First-principles data

| Crystal | Symmetry | Functional | Result |
|---|---|---|---|
| tetragonal NbB2 (niobium diboride) | I41/amd | LDA | bulk modulus 318 GPa |
| trigonal SrMgZnN2 | P3m1 | HSE06 | computed band gap 2.10 eV |